{"formula": "Al3CuAs2Te2", "sg": "P-4m2", "xc": "Boltzmann equation in the hybrid HSE06", "κC/(κP + κC) at 300 K (phonon BTE, HSE06) [%]": 0.39, "κL,max/κL,min at 300 K (HSE06, BTE)": 2.08, "HSE06 Boltzmann-transport lattice thermal conductivity κl along the poorest-conducting direction at 300 K [W/m·K]": 7.53, "HSE06 mean relative line width of the phonon modes at 300 K from the Peierls-Boltzmann equation [%]": 0.59, "average κL at 300 K (HSE06, BTE) [W/m·K]": 12.96, "directionally averaged HSE06 κL at 300 K with 20 nm grains [W/m·K]": 3.16}
{"formula": "m-zirconium(IV) oxide", "measured": "thermal conductivity = 7.1 W/(m K) (monoclinic, ceramic, 298 K)", "xc": "Boltzmann equation in the hybrid HSE06", "κC/(κP + κC) at 300 K (phonon BTE, HSE06) [%]": 4.47, "κL,max/κL,min at 300 K (HSE06, BTE)": 1.18, "HSE06 Boltzmann-transport lattice thermal conductivity κl along the poorest-conducting direction at 300 K [W/m·K]": 9.11, "HSE06 mean relative line width of the phonon modes at 300 K from the Peierls-Boltzmann equation [%]": 1.63, "average lattice thermal conductivity at 300 K (HSE06) [W/m·K]": 10.21}
{"formula": "zinc-blende Ge0.5Si0.5", "xc": "Boltzmann equation in the hybrid HSE06", "κC/(κP + κC) at 300 K (phonon BTE, HSE06) [%]": 0.23, "κL,max/κL,min at 300 K (HSE06, BTE)": 1.00, "HSE06 Boltzmann-transport lattice thermal conductivity κl along the poorest-conducting direction at 300 K [W/m·K]": 136.17, "average frequency-normalised phonon broadening at 300 K at the HSE06 level [%]": 0.1, "average lattice thermal conductivity at 300 K (HSE06) [W/m·K]": 136.17}
{"formula": "SnMgP2", "sg": "I-42d", "xc": "Boltzmann equation in the hybrid HSE06", "κC/(κP + κC) at 300 K (phonon BTE, HSE06) [%]": 0.63, "κL,max/κL,min at 300 K (HSE06, BTE)": 1.17, "HSE06 Boltzmann-transport lattice thermal conductivity κl along the poorest-conducting direction at 300 K [W/m·K]": 19.16, "HSE06 mean relative line width of the phonon modes at 300 K from the Peierls-Boltzmann equation [%]": 0.72, "average κL at 300 K (HSE06, BTE) [W/m·K]": 20.25, "directionally averaged HSE06 κL at 300 K with 20 nm grains [W/m·K]": 3.16}
{"formula": "CrFeTeO6", "sg": "P42nm", "xc": "Boltzmann equation in the hybrid HSE06", "κC/(κP + κC) at 300 K (phonon BTE, HSE06) [%]": 1.36, "average frequency-normalised phonon broadening at 300 K at the HSE06 level [%]": 0.9}
{"formula": "BeY2O4", "sg": "Pnma", "xc": "Boltzmann equation in the hybrid HSE06", "κC/(κP + κC) at 300 K (phonon BTE, HSE06) [%]": 12.74, "κL,max/κL,min at 300 K (HSE06, BTE)": 1.46, "HSE06 Boltzmann-transport lattice thermal conductivity κl along the poorest-conducting direction at 300 K [W/m·K]": 3.58, "average frequency-normalised phonon broadening at 300 K at the HSE06 level [%]": 4.2, "average κL at 300 K (HSE06, BTE) [W/m·K]": 4.15}
{"formula": "ZnBeSe2", "sg": "I-42d", "xc": "Boltzmann equation in the hybrid HSE06", "κC/(κP + κC) at 300 K (phonon BTE, HSE06) [%]": 0.93, "κL,max/κL,min at 300 K (HSE06, BTE)": 1.02, "HSE06 Boltzmann-transport lattice thermal conductivity κl along the poorest-conducting direction at 300 K [W/m·K]": 17.90, "HSE06 mean relative line width of the phonon modes at 300 K from the Peierls-Boltzmann equation [%]": 0.53, "average κL at 300 K (HSE06, BTE) [W/m·K]": 18.01, "directionally averaged HSE06 κL at 300 K with 20 nm grains [W/m·K]": 3.54}
{"formula": "CdSe", "sg": "P63mc", "measured": "CdSe (wurtzite, P63mc): thermal conductivity = 0.09 W/(cm K) (300 K)", "xc": "Boltzmann equation in the hybrid HSE06", "κC/(κP + κC) at 300 K (phonon BTE, HSE06) [%]": 3.84, "κL,max/κL,min at 300 K (HSE06, BTE)": 1.14, "smallest eigenvalue of the HSE06 κl tensor at 300 K [W/m·K]": 6.63, "HSE06 mean relative line width of the phonon modes at 300 K from the Peierls-Boltzmann equation [%]": 2.85, "average κL at 300 K (HSE06, BTE) [W/m·K]": 7.25}
{"formula": "Sn2ThO6", "sg": "C2/m", "xc": "Boltzmann equation in the hybrid HSE06", "κC/(κP + κC) at 300 K (phonon BTE, HSE06) [%]": 3.10, "κL,max/κL,min at 300 K (HSE06, BTE)": 1.51, "HSE06 Boltzmann-transport lattice thermal conductivity κl along the poorest-conducting direction at 300 K [W/m·K]": 7.44, "HSE06 mean relative line width of the phonon modes at 300 K from the Peierls-Boltzmann equation [%]": 2.01, "average lattice thermal conductivity at 300 K (HSE06) [W/m·K]": 9.15}
{"formula": "chalcopyrite BeSiAs2", "sg": "I-42d", "xc": "Boltzmann equation in the hybrid HSE06", "κC/(κP + κC) at 300 K (phonon BTE, HSE06) [%]": 0.37, "HSE06 anisotropy ratio (max/min) of the lattice thermal conductivity at 300 K": 1.02, "smallest eigenvalue of the HSE06 κl tensor at 300 K [W/m·K]": 137.28, "average frequency-normalised phonon broadening at 300 K at the HSE06 level [%]": 0.2, "average κL at 300 K (HSE06, BTE) [W/m·K]": 138.33}
{"formula": "lutetium hafnate (Lu2Hf2O7)", "sg": "C2/m", "xc": "Boltzmann equation in the hybrid HSE06", "κC/(κP + κC) at 300 K (phonon BTE, HSE06) [%]": 5.68, "κL,max/κL,min at 300 K (HSE06, BTE)": 1.08, "HSE06 Boltzmann-transport lattice thermal conductivity κl along the poorest-conducting direction at 300 K [W/m·K]": 5.30, "HSE06 mean relative line width of the phonon modes at 300 K from the Peierls-Boltzmann equation [%]": 3.09, "average κL at 300 K (HSE06, BTE) [W/m·K]": 5.47, "directionally averaged HSE06 κL at 300 K with 20 nm grains [W/m·K]": 2.42}
{"formula": "ZnHoCsTe3", "sg": "Cmcm", "xc": "Boltzmann equation in the hybrid HSE06", "κC/(κP + κC) at 300 K (phonon BTE, HSE06) [%]": 9.68, "κL,max/κL,min at 300 K (HSE06, BTE)": 4.48, "HSE06 Boltzmann-transport lattice thermal conductivity κl along the poorest-conducting direction at 300 K [W/m·K]": 0.28, "HSE06 mean relative line width of the phonon modes at 300 K from the Peierls-Boltzmann equation [%]": 2.93, "average lattice thermal conductivity at 300 K (HSE06) [W/m·K]": 0.751}